DFT results

Q: What does PBE give for monoclinic Pd₃Ir₂PtGe₃ (Pm) (remark: doubtful: it includes the strain energy of another functional's geometry)?
A: The mixing energy relative to PdPtGe and PdIrGe in the Pm structure is -14.68 meV atom⁻¹.